* ordered Mg$_{0.75}$Cd$_{0.25}$O (P4/mmm): r²SCAN volume 10.5 Å³ per atom